DFT results

DFT (PBEsol) run on hexagonal YZnAl in P6_3/mmc finished: formation enthalpy = -0.47 eV atom⁻¹